CsAuO (Cmcm)
functional: DFT-PBE
calculated smallest direct gap: 1.628 eV

Cd2Si2P3I3 (Cm), external pressure of 1 GPa
functional: DFT (LDA)
calculated band gap: 0.0 eV

TiO2 (P3221)
functional: PBE0
calculated smallest direct gap: 5.902 eV
lab value: TiO2 (anatase, I41/amd): smallest direct gap 3.5 eV

BaCaZr2O6 (I-42m)
functional: DFT-PBEsol
density: 5.487 g/cm³
mean distance to the nearest neighbour: 2.196 Å
lattice constant a: 5.743 Å
lattice constant c: 8.367 Å
mean distance from the Zr site to its 6 nearest neighbours: 2.094 Å